[DFT-LDA] Ge₂SnSiO₈ in Imm2 (remark: doubtful: it includes the strain energy of another functional's geometry): ΔE_mix vs. I41md GeSiO₄ and I41md GeSnO₄ = 34.88 meV/atom